When Hf8MnB18 (R-3m) is calculated with r2SCAN, the compression modulus is 246 GPa. We ran r2SCAN+rVV10 on SiAsS (P1̄) and found that its compression modulus is 24 GPa. When AcAs (Fm3̄m) is calculated with r2SCAN+rVV10, the compression modulus is 66 GPa. We ran r2SCAN on Nb₅CrO₆ (P4/mmm) and found that its compression modulus is 248 GPa. We ran r2SCAN+rVV10 on ordered CdTe₀.₅Se₀.₅ (R3m) and found that its compression modulus is 47 GPa. We ran PBEsol on FeMnC (P6₃mc) and found that its compression modulus is 340 GPa. We ran r2SCAN on Mn₂LiN₃ (Cmc2₁) and found that its compression modulus is 105 GPa. When orthorhombic TiNiSi (Pnma) is calculated with r2SCAN, the compression modulus is 187 GPa.